Simulation summary

[rev-vdW-DF2] Ru(Me-amd)2(CO)2 adsorbed on Ru(10-15) precovered with 1.8 Me-amd per nm², 1.69 nm² cell, Me-amd: N,N'-dimethylacetamidinate (remark: this method missed its lab check on clean surfaces; an adsorbed state may be short-lived; it binds differently on the clean surface): adsorption energy relative to that on the clean surface (positive = destabilized) = 1.65 eV